## Ag2NiAlTe4 (silver nickel aluminum telluride) in C2
DFT (PBEsol) results
ρ: 6.060 g/cm^3
mean nearest-neighbor separation: 2.536 Å
average distance from Ni to its 4 nearest neighbors: 2.444 Å

## GdFe5 in P6/mmm, neutral Fe vacancy (6-fold site), 36-atom cell, Fe-rich
r2SCAN meta-GGA results
remark: doubtful: it includes the strain energy of another functional's geometry
ΔEf: 1.15 eV

## Mg4Bi3 in I-43d, neutral Bi vacancy, 28-atom cell, Bi-rich
DFT (PBEsol) results
ΔEf: 0.49 eV

## YTaCo4B4 (yttrium tantalum cobalt boride) in P4/mmm, neutral point defect v_Ta, 40-atom simulation cell, with respect to the elemental phases
HSE06 hybrid DFT results
remark: doubtful: it includes the strain energy of another functional's geometry
ΔEf: 4.62 eV

## ordered Ga0.5Al0.5As0.5Sb0.5 in R3m
HSE06 hybrid DFT results
calculated band gap: 0.48 eV

## ordered Zr0.5Ti0.5TaSi4 in Amm2, neutral point defect Ti_Si (next to 4 Si, 2 Ta and 2 Ti), 36-atom simulation cell, with respect to the elemental phases
r2SCAN+SOC results
remark: doubtful: it includes the strain energy of another functional's geometry
ΔEf: 0.36 eV

## intermetallic Y3NiIn3Sn2 in P-62m
SevenNet-0 (machine-learned potential) results
enthalpy of formation: -0.58 eV per atom

## Pb5CdS6 in C2/m
DFT (PBEsol) results
V/N: 24.7 Å3/atom

## Sn2TeSe6 in C2/m
PET-OMat-S+D3(BJ) (machine-learned potential) results
K0: 35 GPa

## intermetallic Ca2Pd3 in P4/mbm, (101) facet, 10.7 Å thick
DFT (PBEsol) results
average DOS within approximately ±0.2 eV of the Fermi level: 0.371 states/eV per atom

## Hf3Pt2PdZnIn2 in Cm, neutral point defect Zn_i, cell size N_atoms = 27
rev-vdW-DF2 results
average DOS within approximately ±0.4 eV of the Fermi level: 0.390 states/eV per atom

## InGaS3 (indium gallium sulfide) in Cmc2_1
HSEsol results
optical transition energy (median): 6.673 eV

## beta-PtAl
DFT-LDA results
remark: doubtful
average DOS within approximately ±0.4 eV of the Fermi level: 0.349 states/eV per atom

## Li3UO4 in I4/mmm
MACE-MPA-0 (machine-learned potential) results
enthalpy of formation: -2.72 eV per atom

## Pb6Sn6S8TeSe3 in Cm
DFT (PBEsol) results
V/N: 25.9 Å3/atom

## calcium hydride iodide in P4/nmm, 2D sheet, 3L
DFT-LDA results
remark: doubtful: the result may owe much to the strain of another method's geometry
calculated minimum vertical band gap: 3.429 eV